DFT results

CaNi4O8 in R-3m, #166 (+0.5% biaxial strain in the (0001) plane) was studied in PBEsol, where its lowest zone-center optical phonon frequency (negative if imaginary) equals 138.4 1/cm.